DFT results

At the r2SCAN with HSE06 band edges level, an Al-for-Ge substitution in olivine-type dicalcium germanate shows a unpaired electrons (charge +1) of 0.00.